First-principles data

We ran DFT-LDA on SbAsTeSe2 [#8] and found that its cell volume per atom is 26.0 Å3/atom. We ran DFT (PBEsol) on Al4Ga3Zn [#44] and found that its cell volume per atom is 16.9 Å3/atom. We ran DFT (PBEsol) on MgRb2H4 [#139] and found that its cell volume per atom is 16.9 Å3/atom. When ZrSnO4 [I41md] is calculated with DFT (PBEsol), the cell volume per atom is 12.5 Å3/atom.